Computed values

DFT-LDA gives a substitutional Nb impurity at the Sb site (NbSb) (site 2 of 4) in Sb8Te3 in R-3m, #166 (12.5% Nb-doped) an electronic density of states near the Fermi level (within about 0.4 eV) of 0.518 states/eV per atom.
r²SCAN+rVV10 gives Mo substituting for Ti in 1T-TiSe2 in P-3m1 (1 in 9) an electronic density of states near the Fermi level (within about 0.4 eV) of 0.287 states/eV per atom, a spin polarisation near the Fermi level of 23.10 %, a net spin magnetic moment per cell of 2.252 Bohr magnetons and a maximum local spin moment of 1.583 Bohr magnetons.
HISS predicts that neutral S on the Sn site (SSn) (site 2 of 2) in Nb2Sn2S7Se in P3m1, #156 (cell size N_atoms = 36) has an electronic density of states near the Fermi level (within about 0.4 eV) of 0.274 states/eV per atom.
GGA-PBEsol gives O substituting for N (next to 4 Hf and 2 Zr) in Hf2ZrTiN4 in P4/mmm (1 in 16) an electronic density of states near the Fermi level (within about 0.4 eV) of 0.375 states/eV per atom.
r²SCAN predicts that a neutral Mo vacancy (8-fold site) in Mo5Cr4 in I4/mmm (27-atom cell) has an electronic density of states near the Fermi level (within about 0.4 eV) of 0.744 states/eV per atom.
GGA-PBEsol gives La substituting for Ba (next to 3 Ba, 12 Mg and 1 Sr) in Ba3SrMg8 in P3m1 (1 in 9) an electronic density of states near the Fermi level (within about 0.4 eV) of 0.847 states/eV per atom.
GGA-PBEsol predicts that intermetallic NiAg2Cu5 in Cm, #8 has an electronic density of states near the Fermi level (within about 0.4 eV) of 0.486 states/eV per atom.
r²SCAN+D3(BJ) gives neutral Ru on the Si site (RuSi) (next to 3 Ru and 6 Ta) in TaRuSi (tantalum ruthenium silicide) in P2_1/m, #11 (cell size N_atoms = 36) an electronic density of states near the Fermi level (within about 0.4 eV) of 0.587 states/eV per atom.
DFT-LDA predicts that a substitutional Sb impurity at the Ge site (SbGe) in Si7C5Ge2 in Imm2, #44 (on 1 of 4 sublattice sites) has an electronic density of states near the Fermi level (within about 0.4 eV) of 0.112 states/eV per atom.
GAM gives CaPd12 in P6/mmm an electronic density of states near the Fermi level (within about 0.4 eV) of 1.471 states/eV per atom.
WC gives a substitutional Pd impurity at the Co site (PdCo) in MgY2CoC (magnesium yttrium cobalt carbide) in P4/mmm, #123 (25% Pd-doped) an electronic density of states near the Fermi level (within about 0.4 eV) of 0.665 states/eV per atom.
HSE gives Cr substituting for Fe (site 2 of 3) in FeGa in R-3m (1 in 13) an electronic density of states near the Fermi level (within about 0.4 eV) of 0.231 states/eV per atom, a spin polarisation near the Fermi level of -38.26 %, a net spin magnetic moment per cell of 32.87 Bohr magnetons and a maximum local spin moment of 3.092 Bohr magnetons.
BEEF-vdW predicts that Sc8C2N3 in C2/m, #12 (remark: doubtful: the average over energy may be far from the value at the Fermi level itself, and can even change the other way) has an electronic density of states near the Fermi level (within about 0.4 eV) of 0.513 states/eV per atom.
r²SCAN predicts that Ga5AlN3As3 in P31m, #157 has an electronic density of states near the Fermi level (within about 0.4 eV) of 0.108 states/eV per atom.
SOGGA gives intermetallic Hf2Ag7Au in Amm2, #38 an electronic density of states near the Fermi level (within about 0.4 eV) of 0.503 states/eV per atom and an enthalpy of mixing ΔH_mix from the I4/mmm end members HfAu4 and HfAg4 of 15.26 meV per atom.
optB88-vdW predicts that PtTa2S6 in C2/m has an electronic density of states near the Fermi level (within about 0.4 eV) of 0.125 states/eV per atom.
r²SCAN predicts that a substitutional P impurity at the N site (PN) (site 2 of 2) in Sc5MoN6 (scandium molybdenum nitride) in C2/m, #12 (on 1 of 18 sublattice sites) has an electronic density of states near the Fermi level (within about 0.4 eV) of 0.374 states/eV per atom.
vdW-DF-cx predicts that a neutral N interstitial (N_i) in CrWN2 (chromium tungsten nitride) in Cm, #8 (cell size N_atoms = 32) has an electronic density of states near the Fermi level (within about 0.4 eV) of 0.498 states/eV per atom, a spin polarisation near the Fermi level of 0.34 %, a net spin magnetic moment per cell of 2.761 Bohr magnetons and a maximum local spin moment of 2.099 Bohr magnetons.
r²SCAN+SOC predicts that a neutral Sc vacancy (VSc) (next to 4 In and 8 Sc) in intermetallic Sc6InGa in P4/mmm, #123 (cell size N_atoms = 32) (remark: doubtful: the average over energy may be far from the value at the Fermi level itself, and can even change the other way) has an electronic density of states near the Fermi level (within about 0.4 eV) of 1.304 states/eV per atom.
rev-vdW-DF2 predicts that intermetallic Pd2NiSn4 in R-3m, #166 has an electronic density of states near the Fermi level (within about 0.4 eV) of 0.391 states/eV per atom.
GGA-PBEsol predicts that Pb substituting for As in La2AsTe in R-3m (25% Pb) has an electronic density of states near the Fermi level (within about 0.4 eV) of 0.412 states/eV per atom.
r²SCAN gives Cr substituting for V in V2CS in P63/mmc (1 in 16) an electronic density of states near the Fermi level (within about 0.4 eV) of 0.637 states/eV per atom, a spin polarisation near the Fermi level of 6.10 % and a maximum local spin moment of 2.245 Bohr magnetons.
GFN1-xTB (tight binding) predicts that Zr2S3 (zirconium sulfide) in C2/m, #12 has an electronic density of states near the Fermi level (within about 0.4 eV) of 2.410 states/eV per atom.
AM05 predicts that a substitutional In impurity at the Mg site (InMg) in intermetallic Mg2Pd8Zn in Cmmm, #65 (on 1 of 6 sublattice sites) has an electronic density of states near the Fermi level (within about 0.4 eV) of 0.751 states/eV per atom.